Calculated properties

The (110) surface of PdCuAl2 (Fm-3m) (12.7 Å film) was studied in PBEsol, where its work function Φ equals 4.76 eV.
Ba2O4Sc (I4/mmm) was studied in r2SCAN, where its cell volume per atom equals 16.5 Å^3/atom.
A Ru-on-W substitution in tungsten trioxide (P-421m) (1/8 substitution) was studied in r2SCAN, where its cell spin magnetic moment equals 2 μ_B.
Within PBEsol, AlIn3N6Sc2 (P31m) is found to have a formation enthalpy of -0.82 eV/atom.
Within HSE06, the (001) surface of Ti3CN2 (P4/nmm) (12.7 Å film) is found to have a work function Φ of 3.88 eV.
A neutral La-on-Ga antisite (5-fold site) in La2Pt4ZnGa3 (P-4m2) (30-atom cell) was studied in PBEsol, where its density of states within about 0.4 eV of the Fermi energy equals 0.601 states/eV per atom.
Within PBEsol, NbSn2(100) (I4/mmm) (d_slab = 7.3 Å) is found to have a work function Φ of 4.28 eV.
Within r2SCAN, La2Cu4AsP2 (C2221) is found to have a formation enthalpy of -0.74 eV/atom.
The (110) surface of Y2PdGa (Fm-3m) (9.9 Å film) was studied in HSE06, where its calculated Eg equals 0.00 eV.
La2Cu2O5 (Pbam) was studied in HISS, where its density of states within about 0.4 eV of the Fermi energy equals 0.182 states/eV per atom.
A Si-on-Ge substitution (site 1 of 2) in BiGe5La8 (I-4) (1/10 substitution) was studied in r2SCAN, where its substitutional energy equals 0.49 eV.
A freestanding sheet of Br2Sr2Te (R-3m) (3-layer-thick film) was studied in rVV10, where its electron affinity χ equals 3.21 eV.
Al2Ga3NP4 (Cm) was studied in rMS-RPBEl (remark: doubtful: it includes the strain energy of another functional's geometry), where its formation enthalpy equals -0.43 eV/atom.
Within r2SCAN+rVV10, AgIr2Mg3(110) (P4/mmm) (d_slab = 9.0 Å) is found to have a work function Φ of 4.32 eV.
The neutral Se self-interstitial in ordered CdS0.375Se0.625 (P3m1) (48-atom supercell, referenced to the pure elements) was studied in r2SCAN, where its E_form equals 1.43 eV.
Within r2SCAN+rVV10, CoO6SeSr(11-20) (P312) (d_slab = 4.9 Å) is found to have a highest spin moment of any atom of 1.935 μ_B.
Within r2SCAN+SOC, Au3Zn (P-6m2) is found to have a density of states within about 0.2 eV of the Fermi energy of 0.302 states/eV per atom and an average electron speed at the Fermi level of 9.597 10⁵ m/s.
The neutral Si vacancy (next to 1 Ni, 3 Si and 3 Ti) in Ni2Si6Ti (P-3m1) (36-atom host supercell) was studied in HISS, where its density of states within about 0.4 eV of the Fermi energy equals 0.212 states/eV per atom.
Sr6Ga9Al13Zn2 (C2) (middle pair) was studied in r2SCAN (remark: doubtful), where its defect pairing energy (negative when pairing is favourable) equals 0.059 eV.
Within PBEsol, ullmannite-type BiIrTe is found to have a formation enthalpy of -0.24 eV/atom.
Within rVV10, an As-on-S substitution (site 2 of 3) in Hf3S3Se7Ta2 (P3m1) (1/9 substitution) is found to have a density of states within about 0.4 eV of the Fermi energy of 0.378 states/eV per atom.
Within BEEF-vdW, the neutral Sn vacancy in OSn2Zr6 (P4/mnc) (36-atom supercell, referenced to the pure elements) (remark: doubtful: it includes the strain energy of another functional's geometry) is found to have an E_form of 3.72 eV.
Within HSE06, the neutral Al vacancy in ordered In0.5Al0.5O (R-3m) (28-atom supercell, referenced to the pure elements) (remark: doubtful: it includes the strain energy of another functional's geometry) is found to have an E_form of 12.22 eV.
The (010) surface of Mo2C (Pnnm) (5.2 Å film) was studied in PET-OMat-S (machine-learned potential), where its surface energy equals 2.76 J m-2.